First-principles data

AlB2-type MgB2 (P6/mmm) was studied in r2SCAN, where its energy of the highest-frequency phonon mode equals 100 meV.